formula; case; functional; remark; result
reaction Ir(hfac)(CO)2* → Ir(hfac)(CO)* + CO* on Ir(111) precovered with 6.2 CH3 per nm²; 1.61 nm² cell, hfac: hexafluoroacetylacetonate; harmonic transition-state theory on rev-vdW-DF2; "this method missed its lab check on clean surfaces' barriers; may be too fast, as any rise to the separated fragments isn't counted"; "log10 of the forward rate constant in s⁻¹ at 200 °C 10.0; log10 of the forward rate constant in s⁻¹ at 300 °C 10.5; log10 of the forward rate constant in s⁻¹ at 400 °C 10.9; log10 of the unblocked reaction probability per gas-surface encounter at 300 °C (no blocking by the layer) 0.0"
Rh(hfac)(ads) + O(ads) → Rh(ads) + CF3C(O)2CHC(CF3)O(ads) on Rh(100); hfac: hexafluoroacetylacetonate; harmonic transition-state theory on optB88-vdW//rev-vdW-DF2; "the same calculation in rev-vdW-DF2 missed its lab check on barriers; a bond is so stretched that an adsorbate may be little more than its pieces; the saddle is only one stage's, and another may be higher; the barrier may be too low, as DFT didn't follow the whole path; the barrier may be far too high, as the path may not begin at the reactant's lowest pose; DFT didn't follow the whole path"; "log10 of the forward rate constant in s⁻¹ at 200 °C, per site at unit coverages -3.3; log10 of the forward rate constant in s⁻¹ at 300 °C, per site at unit coverages -0.6; log10 of the forward rate constant in s⁻¹ at 400 °C, per site at unit coverages 1.2"
HCHO(ads) → CH2(ads) + O(ads) on Ru(0001) at a Cl precoverage of 5.9 nm⁻²; periodic surface cell of 1.02 square nanometres; harmonic transition-state theory on r²SCAN+rVV10//rev-vdW-DF2; the same calculation in rev-vdW-DF2 missed its lab check on clean surfaces' barriers; "log10 of the forward rate constant in s⁻¹ at 200 °C 3.9; log10 of the forward rate constant in s⁻¹ at 300 °C 5.5; log10 of the forward rate constant in s⁻¹ at 400 °C 6.7; log10 of the backward rate constant in site⁻¹ s⁻¹ at 300 °C and unit coverages -4.3"
the reaction Mo(PhEt)2* → Mo(PhEt)* + PhEt* on Mo(321) precovered with 9.0 NH per nm²; 1.67 nm² cell, PhEt: ethylbenzene; harmonic transition-state theory on RPBE//rev-vdW-DF2; "the saddle has no imaginary mode on a rigid slab; the layer rearranges into a higher form than its reference, and a lower one may exist; the search may have missed a lower arrangement of the layer; getting through the layer probably has a higher barrier; may be too fast, as any rise to the separated fragments isn't counted; the reactant is unbound in this method, so this means little"; "log10 of the forward rate constant in s⁻¹ at 200 °C -13.7; log10 of the forward rate constant in s⁻¹ at 300 °C -9.4; log10 of the forward rate constant in s⁻¹ at 400 °C -6.4"